[HSE06] orthorhombic Ca2Pt3PdZn4 (C222), Ag_Zn defect (site 2 of 3), 1/12 substitution: density of states within about 0.4 eV of the Fermi level = 0.231 states/eV per atom
[PBEsol] tetragonal BaMnP (P4/nmm): density of states within about 0.4 eV of the Fermi level = 0.783 states/eV per atom, spin polarisation near the Fermi level = -24.68 %, largest spin moment on one atom = 1.512 μB
[r2SCAN+D3(BJ)] NbMo2Se6, Nb_Mo^{0} defect (site 2 of 2) in a sheet, 27-atom supercell: work function = 5.61 eV
[HSE06] monoclinic CoGeO3 (C2/c): magnetic moment = 0.60 μB per atom
[HSE06] trigonal AuCu5Sn4Bi2 (P3m1), Si_Bi defect (next to 6 Cu), 1/6 substitution: density of states within about 0.4 eV of the Fermi level = 0.342 states/eV per atom
[PBEsol] hexagonal Y3Pt2AgIn3 (P-62m): volume = 21.4 Å³ per atom
[HSE06] orthorhombic Ba3In2Ge2 (Immm): density of states within about 0.4 eV of the Fermi level = 0.327 states/eV per atom
[PBEsol] tetragonal CaBiO2I (I4mm), (100) face, 4.0 Å thick: ionization energy = 5.77 eV
[r2SCAN] tetragonal SnS2 (I41/amd), Fe_Sn defect, 1/8 substitution: net spin moment of the cell = 1.999 μB, largest spin moment on one atom = 2.141 μB
[PBEsol] rhombohedral Ti5Si (R32), (10-10) face, 8.6 Å thick: computed band gap = 0.00 eV
[PBEsol] tetragonal ordered In0.5Al0.5Sb (P-4m2): formation energy = -0.09 eV per atom
[vdW-DF2] trigonal ordered Cd0.625Hg0.375S (P3m1), Te_S defect (site 3 of 8), 1/24 substitution: substitution energy = 0.51 eV
[r2SCAN+D3(BJ)-ATM] rhombohedral Ba3W2O9 (R-3c), Ca_Ba defect, 1/6 substitution: computed widest gap near the Fermi level = 3.932 eV, computed gap between filled and empty levels = 3.932 eV
[MACE-MPA-0+D3(BJ) (machine-learned potential)] monoclinic NaLiZnO2 (C2/m) (remark: doubtful: it relaxed to a cell whose proportions differ from the given one's by over 8%): lowest optical phonon at the zone centre (negative if imaginary) = 82.13 cm⁻¹
[PET-OMat-S+D3(BJ) (machine-learned potential)] β-HgS, Mn_Hg defect, 1/16 substitution: substitution energy = -0.98 eV
[HSE06] rhombohedral Sc4Ru2GaSn (R-3m), Cd_Ga defect, 1/4 substitution: substitution energy = 0.93 eV